Simulation summary

ZrTiMoPd (P4mm, #99) by PET-OMat-S (machine-learned potential) -> C44 33.62 GPa, ν_VRH 0.369, longitudinal sound velocity vl (polycrystalline) 4.967 km/s, polycrystalline shear wave velocity 2.265 km/s, elastic Debye temperature θD 294.0 K
SrAg2Te2 (P-3m1) by HSE06 hybrid DFT (remark: doubtful: the cell is unstable against strain in DFT) -> C44 3.26 GPa, ν_VRH 0.392
SrCo6As2 (P4/mmm, #123) by PET-OMat-S (machine-learned potential) -> C44 47.74 GPa, ν_VRH 0.343, longitudinal sound velocity vl (polycrystalline) 4.241 km/s, polycrystalline shear wave velocity 2.072 km/s, elastic Debye temperature θD 281.1 K
Ba2AuO2Br (R-3m, #166) by SevenNet-0 (machine-learned potential) -> C44 5.69 GPa, ν_VRH 0.384, longitudinal sound velocity vl (polycrystalline) 3.208 km/s, polycrystalline shear wave velocity 1.394 km/s, elastic Debye temperature θD 154.1 K
In6AlSb7 (R3m, #160) by PET-OMAD-S (machine-learned potential) -> C44 18.72 GPa, ν_VRH 0.290, HV (empirical estimate) 3.216 GPa, longitudinal sound velocity vl (polycrystalline) 3.618 km/s, polycrystalline shear wave velocity 1.967 km/s, elastic Debye temperature θD 202.1 K
Ti4VAl3 (I4/mmm, #139) by DFT (PBEsol) -> C44 102.6 GPa, ν_VRH 0.330, longitudinal sound velocity vl (polycrystalline) 6.706 km/s, polycrystalline shear wave velocity 3.380 km/s, elastic Debye temperature θD 453.0 K
ZrFeGa5 (P4/mmm, #123) by PET-OMat-S (machine-learned potential) -> C44 63.98 GPa, ν_VRH 0.248, longitudinal sound velocity vl (polycrystalline) 5.097 km/s, polycrystalline shear wave velocity 2.951 km/s, elastic Debye temperature θD 383.9 K
Be4HgTe5 (I-4m2) by PET-OMat-S+D3(BJ) (machine-learned potential) -> C44 39.33 GPa, ν_VRH 0.271, longitudinal sound velocity vl (polycrystalline) 4.025 km/s, polycrystalline shear wave velocity 2.256 km/s, elastic Debye temperature θD 258.9 K
CaAuIn3 (I4mm, #107) by MACE-MPA-0 (machine-learned potential) -> C44 13.46 GPa, ν_VRH 0.376, longitudinal sound velocity vl (polycrystalline) 2.931 km/s, polycrystalline shear wave velocity 1.307 km/s, elastic Debye temperature θD 147.6 K
Ti4CrCu3 (P4/mmm, #123) by PET-OMat-S (machine-learned potential) -> C44 41.65 GPa, ν_VRH 0.381, longitudinal sound velocity vl (polycrystalline) 5.205 km/s, polycrystalline shear wave velocity 2.282 km/s, elastic Debye temperature θD 315.3 K
VW5Sn2 (P-4m2) by MACE-MPA-0 (machine-learned potential) -> C44 83.69 GPa, ν_VRH 0.341, longitudinal sound velocity vl (polycrystalline) 5.218 km/s, polycrystalline shear wave velocity 2.565 km/s, elastic Debye temperature θD 337.2 K
MoCu3Se4 (P-43m, #215) by HSE06 hybrid DFT -> C44 17.85 GPa
LiGaGeSe4 (I-4, #82) by MACE-MPA-0 (machine-learned potential) -> C44 24.72 GPa, ν_VRH 0.260, longitudinal sound velocity vl (polycrystalline) 3.183 km/s, polycrystalline shear wave velocity 1.814 km/s, elastic Debye temperature θD 203.6 K
Hf2PtNiSi2 (R3m, #160) by DFT (PBEsol) -> C44 77.10 GPa, ν_VRH 0.300, longitudinal sound velocity vl (polycrystalline) 5.038 km/s, polycrystalline shear wave velocity 2.692 km/s, elastic Debye temperature θD 347.5 K
Mo2Ag2CuAl3 (P4mm) by EAM (force field) -> C44 44.20 GPa, ν_VRH 0.353
Cd2Hg5S4Se3 (R3m) by Stillinger-Weber (force field) -> C44 22.89 GPa, ν_VRH 0.315, longitudinal sound velocity vl (polycrystalline) 3.620 km/s, polycrystalline shear wave velocity 1.881 km/s, elastic Debye temperature θD 210.9 K
Ir3RuSe8 (R-3, #148) by SevenNet-0 (machine-learned potential) -> C44 27.01 GPa, ν_VRH 0.403, longitudinal sound velocity vl (polycrystalline) 4.117 km/s, polycrystalline shear wave velocity 1.660 km/s, elastic Debye temperature θD 210.6 K
Co2NiAl3 (P3m1, #156) by EAM (force field) -> C44 36.89 GPa, ν_VRH 0.290, longitudinal sound velocity vl (polycrystalline) 4.845 km/s, polycrystalline shear wave velocity 2.637 km/s, elastic Debye temperature θD 365.4 K
ordered MnSe0.2Te0.8 (I-4m2, #119) by HSE06 hybrid DFT (remark: not the ground state) -> C44 17.99 GPa, maximum spin magnetic moment on a single atom 4.710 Bohr magnetons, ν_VRH 0.361, longitudinal sound velocity vl (polycrystalline) 3.646 km/s, polycrystalline shear wave velocity 1.702 km/s, elastic Debye temperature θD 180.4 K
Co4Fe3Ni (P-4m2, #115) by MEAM (force field) -> C44 110.4 GPa, ν_VRH 0.345
Mg2HgZn2Te5 (I-4m2, #119) by PET-MAD-S 1.6 (machine-learned potential) -> C44 22.54 GPa, ν_VRH 0.318, longitudinal sound velocity vl (polycrystalline) 3.434 km/s, polycrystalline shear wave velocity 1.775 km/s, elastic Debye temperature θD 186.6 K
IrNi3Ge2 (P3m1) by PET-OMat-S (machine-learned potential) -> C44 24.92 GPa, ν_VRH 0.420, longitudinal sound velocity vl (polycrystalline) 4.366 km/s, polycrystalline shear wave velocity 1.620 km/s, elastic Debye temperature θD 234.1 K
Ag2AlTlS4 (I-4, #82) by PET-OMat-S (machine-learned potential) -> C44 22.25 GPa, ν_VRH 0.363, longitudinal sound velocity vl (polycrystalline) 3.882 km/s, polycrystalline shear wave velocity 1.802 km/s, elastic Debye temperature θD 209.6 K
SrAg4Ge3 (P4/mmm) by MACE-MPA-0 (machine-learned potential) -> C44 20.31 GPa, ν_VRH 0.338, longitudinal sound velocity vl (polycrystalline) 3.562 km/s, polycrystalline shear wave velocity 1.763 km/s, elastic Debye temperature θD 211.8 K